Task: estimate the r²SCAN+rVV10 result for a C atom (bonded to 3 H and Ga, and to Mo of the surface; one of 3 alike) of intact adsorbed GaMe3 on bare Mo(110) (coverage 0.89 per nm²) (remark: at best metastable, as a reacted form is lower).
Answer: d_min(C–H) 1.09 angstrom, distance from C to its farthest bonded H neighbor 1.12 angstrom, bond distance R(C–Ga) 2.01 angstrom, carbon–molybdenum bond distance to the surface 2.69 angstrom and height above the topmost non-hydrogen atom of the adsorbate-free surface 2.8 angstrom

Task: estimate the r²SCAN+rVV10 result for a C atom (in a molecule with no bond to the surface; bonded to 2 H and 2 C; one of 2 alike) of intact adsorbed (benzene)(1,3-cyclohexadiene)ruthenium on SiO2 (amorphous, 4.1 surface OH per nm²) (adsorbed at a surface density of 0.69 × 10¹⁴ per cm²) (remark: one small patch, and a learned potential made the glass; the surface is metastable, as it has a lower form).
Answer: d_min(C–H) 1.09 angstrom, distance from C to its farthest bonded H neighbor 1.10 angstrom, bond distance R(C–C) 1.53 angstrom and height above the topmost non-hydrogen atom of the adsorbate-free surface 2.6 angstrom

Task: estimate the r²SCAN+rVV10 result for a C atom (in C8H20HfN2; bonded to 2 H, N and C; one of 4 alike) of the adsorbed product of the step O-H* + O-Hf(NEt2)3* → (O)2Hf(NEt2)2* + HNEt2 (earlier: Hf(NEt2)4 binds at O-H and loses NEt2 as HNEt2) on hydroxylated monoclinic HfO2(-111) surface (2.3 terminal OH/nm², 2.3 bridging OH/nm²) (adsorbed at a surface density of 0.76 × 10¹⁴ per cm²) (remark: the product may have lower forms).
Answer: d_min(C–H) 1.09 angstrom, distance from C to its farthest bonded H neighbor 1.10 angstrom, bond distance R(C–N) 1.49 angstrom, bond distance R(C–C) 1.52 angstrom and height above the topmost non-hydrogen atom of the adsorbate-free surface 1.6 angstrom

Task: estimate the r²SCAN+rVV10 result for a C atom (in C6H12; bonded to 2 H and 2 C; one of 2 alike) of reacted 3-hexyne (turned into C6H11 (with H from the slab, on H and Ru)) on ruthenium (0001) bearing a complete H adlayer in the fcc positions (adsorbed at a surface density of 0.99 × 10¹⁴ per cm²) (remark: other products may be lower).
Answer: d_min(C–H) 1.09 angstrom, distance from C to its farthest bonded H neighbor 1.10 angstrom, shortest C-C bond distance 1.52 angstrom, maximum C–C bond length 1.53 angstrom and height above the topmost non-hydrogen atom of the adsorbate-free surface 3.2 angstrom

Task: estimate the r²SCAN+rVV10 result for a C atom (in C2H6N; bonded to 3 H and N; one of 2 alike) of reacted Sn(NMe2)4 (split into C6H18N3Sn (on Si) and C2H6N (on Si)) on Si(100)-(2×1), with one H on each dimer atom (coverage 0.85 per nm²) (remark: other products may be lower).
Answer: d_min(C–H) 1.09 angstrom, distance from C to its farthest bonded H neighbor 1.10 angstrom, bond distance R(C–N) 1.46 angstrom and height above the topmost non-hydrogen atom of the adsorbate-free surface 2.4 angstrom

Q: What does r²SCAN+rVV10 give for a C atom (bonded to 3 H and Si; one of 6 alike) of intact adsorbed SiMe3(NHSiMe3) on bare monoclinic ZrO2(-111) (coverage 0.75 per nm²) (remark: at best metastable, as a reacted form is lower)?
A: The d_min(C–H) is 1.09 angstrom, the distance from C to its farthest bonded H neighbor is 1.10 angstrom, the bond distance R(C–Si) is 1.88 angstrom and the height above the topmost non-hydrogen atom of the adsorbate-free surface is 4.2 angstrom.

Q: What does r²SCAN+rVV10 give for a C atom (in C2H4O; bonded to 3 H and C, and to W of the surface) of reacted acetic acid (split into C2H4O (on W) and O (on W)) on bare W(110) (coverage 0.88 per nm²) (remark: other products may be lower)?
A: The d_min(C–H) is 1.09 angstrom, the distance from C to its farthest bonded H neighbor is 1.16 angstrom, the bond distance R(C–C) is 1.50 angstrom, the carbon–tungsten bond distance to the surface is 2.51 angstrom and the height above the topmost non-hydrogen atom of the adsorbate-free surface is 2.5 angstrom.

Task: estimate the r²SCAN+rVV10 result for a C atom (bonded to 3 H and Zn; one of 2 alike) of intact adsorbed ZnMe2 on clean RuAl(110) (adsorbed at a surface density of 1.00 × 10¹⁴ per cm²) (remark: at best metastable, as a reacted form is lower).
Answer: d_min(C–H) 1.09 angstrom, distance from C to its farthest bonded H neighbor 1.10 angstrom, bond distance R(C–Zn) 1.99 angstrom and height above the topmost non-hydrogen atom of the adsorbate-free surface 2.7 angstrom

Q: What does r²SCAN+rVV10 give for a C atom (bonded to 3 H and C; 2.7 Å above the adsorbate-free surface's top heavy atom) of intact adsorbed Ru(EtCp)2 on bare α-Al2O3(0001) (coverage 0.73 per nm²)?
A: The d_min(C–H) is 1.09 angstrom, the distance from C to its farthest bonded H neighbor is 1.10 angstrom and the bond distance R(C–C) is 1.53 angstrom.

Task: estimate the r²SCAN+rVV10 result for a C atom (in C2H6N; bonded to 3 H and N; one of 2 alike) of the adsorbed product of the step SiMe3* → SiMe2* + Me* (earlier: SiMe3(NMe2) dissociates at its bond to NMe2) on clean (111) surface of aluminum (adsorbed at a surface density of 0.91 × 10¹⁴ per cm²) (remark: the product may have lower forms).
Answer: d_min(C–H) 1.09 angstrom, distance from C to its farthest bonded H neighbor 1.10 angstrom, bond distance R(C–N) 1.48 angstrom and height above the topmost non-hydrogen atom of the adsorbate-free surface 3.0 angstrom

Q: What does r²SCAN+rVV10 give for a C atom (bonded to 3 H and N; one of 10 alike) of gaseous pentakis(dimethylamido)niobium (Nb(NMe2)5) (molecule in vacuo)?
A: The d_min(C–H) is 1.09 angstrom, the distance from C to its farthest bonded H neighbor is 1.10 angstrom and the bond distance R(C–N) is 1.45 angstrom.

Task: estimate the r²SCAN+rVV10 result for a C atom (bonded to 3 H and N; one of 6 alike) of intact adsorbed ZrCp(NMe2)3 on clean amorphous InGaZnO4 surface (adsorbed at a surface density of 0.86 × 10¹⁴ per cm²) (remark: one small patch, and a learned potential made the glass; at best metastable, as a reacted form is lower).
Answer: d_min(C–H) 1.08 angstrom, distance from C to its farthest bonded H neighbor 1.10 angstrom, bond distance R(C–N) 1.48 angstrom and height above the topmost non-hydrogen atom of the adsorbate-free surface 1.1 angstrom

Q: What does r²SCAN+rVV10 give for a C atom (in CH3; bonded to 3 H, and to O of the surface) of reacted AlHMe2 (split into CH3Al (on Ir and O), H (on Ir) and CH3 (on O)) on Ir(111) surface with a 1/4 ML (2×2) oxygen overlayer in fcc hollow sites (adsorbed at a surface density of 0.98 × 10¹⁴ per cm²) (remark: other products may be lower)?
A: The d_min(C–H) is 1.09 angstrom, the distance from C to its farthest bonded H neighbor is 1.10 angstrom, the carbon–oxygen bond distance to the surface is 1.42 angstrom and the height above the topmost non-hydrogen atom of the adsorbate-free surface is 1.8 angstrom.

Task: estimate the r²SCAN+rVV10 result for a C atom (in C2H4; bonded to 2 H and C, and to N of the surface) of reacted C2H4 (inserted into a surface Si-N bond) on NH2/NH-terminated a-Si3N4 (4.3 NH2 nm⁻², 4.3 NH nm⁻²) (adsorbed at a surface density of 0.86 × 10¹⁴ per cm²) (remark: one small patch, and a learned potential made the glass; the surface is metastable, as it has a lower form; other products may be lower).
Answer: d_min(C–H) 1.08 angstrom, distance from C to its farthest bonded H neighbor 1.09 angstrom, bond distance R(C–C) 1.52 angstrom, carbon–nitrogen bond distance to the surface 1.49 angstrom and height above the topmost non-hydrogen atom of the adsorbate-free surface -1.1 angstrom

Task: estimate the r²SCAN+rVV10 result for a C atom (bonded to 3 H and Al; one of 2 alike) of intact adsorbed AlMe2Cl on bare Cu(111) (coverage 1.14 per nm²).
Answer: d_min(C–H) 1.09 angstrom, distance from C to its farthest bonded H neighbor 1.10 angstrom, bond distance R(C–Al) 1.97 angstrom and height above the topmost non-hydrogen atom of the adsorbate-free surface 3.0 angstrom

Q: What does r²SCAN+rVV10 give for a C atom (in C2H5S, which has no bond to the surface; bonded to 3 H and C) of the adsorbed product of the step OH* + EtSH → SEt* + H2O on MgO with a hydroxylated (111) face carrying bridging OH at an areal density of 13.1 nm⁻² (adsorbed at a surface density of 1.09 × 10¹⁴ per cm²) (remark: the product may have lower forms)?
A: The d_min(C–H) is 1.09 angstrom, the distance from C to its farthest bonded H neighbor is 1.10 angstrom, the bond distance R(C–C) is 1.52 angstrom and the height above the topmost non-hydrogen atom of the adsorbate-free surface is 3.1 angstrom.